formula & space group & case & method & remark & result \\
\hline
GaP$_{3}$N$_{6}$ & P2$_{1}$/c & - & r2SCAN+rVV10 & - & density ρ 3.79 g/cm^3; E$_{compound}$ − E$_{competing}$ phases -18 meV atom⁻¹; cohesion energy 4.78 eV per atom \\
MgV$_{2}$Se$_{4}$ & P$\bar{3}$m1 & - & r2SCAN+rVV10 & the magnetic order is undecided & maximum local magnetic moment 1.84 μ_B; magnetisation μ$_{0M}$ 0.00 T; energetic preference for ferromagnetism over the lowest-lying alternative ordering 0.0 meV per magnetic atom \\
crocoite (lead chromate) & - & (100) face, no spin & r2SCAN+rVV10 & - & surface energy 0.42 J m-2 \\
K$_{16}$LiV$_{8}$Mn$_{7}$H$_{48}$ & R3m & - & r2SCAN+rVV10 & - & magnetic moment 0.38 Bohr magnetons per atom \\
Ca$_{4}$HfAs$_{4}$ & P2$_{1}$/c & - & r2SCAN meta-GGA & - & mean atomic volume 26.7 A^3/atom \\
double perovskite Ba$_{2}$YMoO$_{6}$ & - & - & r2SCAN meta-GGA & - & mean atomic volume 14.8 A^3/atom \\
Cu$_{4}$I$_{3}$Br & I$\bar{4}$2m & (112) face & r2SCAN meta-GGA & - & surface energy 0.14 J m-2 \\
LiAg2F6 & Pc & - & r2SCAN meta-GGA & - & computed E$_{g}$ 0.25 eV \\
triclinic nickel metavanadate & - & - & r2SCAN+U & - & bulk modulus B 108 GPa \\
NaFeAl$_{4}$O$_{8}$ & P2/m & (001) face & r2SCAN+U & perhaps lowered by a distortion & surface energy 1.12 J m-2 \\
CdTe (cadmium telluride) & Pa$\bar{3}$ & - & HSE06+D3 & - & magnetic moment 0.00 Bohr magnetons per atom \\
theta-TaN & P-6m2 & (20-21) surface & r2SCAN meta-GGA & - & surface energy 3.25 J m-2 \\
Cr$_{2}$Mo$_{2}$Te$_{5}$ & P$\bar{1}$ & - & r2SCAN+rVV10 & - & density ρ 6.96 g/cm^3; E$_{compound}$ − E$_{competing}$ phases 45 meV atom⁻¹; cohesion energy 3.88 eV per atom; DOS at the Fermi level 0.41 per eV per atom \\
CsBaSi2NH6F22 & P1 & - & derived from DFT (r2SCAN) & - & starting DFT (r2SCAN) gap for G0W0 4.71 eV \\
Zn2KPo2 & #12 & - & r2SCAN meta-GGA & - & density ρ 5.63 g/cm^3; E$_{compound}$ − E$_{competing}$ phases 98 meV atom⁻¹; cohesion energy 2.09 eV per atom \\
LaNb$_{3}$Ga$_{2}$B$_{4}$ & P2/c & - & r2SCAN meta-GGA & - & E$_{compound}$ − E$_{competing}$ phases 44 meV atom⁻¹; DOS at the Fermi level 0.38 per eV per atom \\